We ran r2SCAN on AuLaO2 [R-3m, rhombohedral] and found that its a is 3.882 Å, its c-axis length is 17.83 Å, its volumetric mass density is 7.875 g/cm3, its mean nearest-neighbour distance is 2.112 Å, its shortest La–neighbor distance in the first coordination shell is 2.442 Å and its maximum distance from La to its first-shell neighbors is 2.442 Å.
We ran LDA on KNa2P [Pmmn, orthorhombic] and found that its volume per atom is 25.9 A^3/atom.
When Al3InN8Sc4 [R3m, rhombohedral] is calculated with LDA (remark: doubtful: it includes the strain energy of another functional's geometry), the formation energy per atom is -1.69 eV per atom.
When IrLiTe2 [P-3m1, trigonal] (+2.25% [11-20]/[1-100] shear strain) is calculated with PBEsol, the calculated energy gap is 0.00 eV.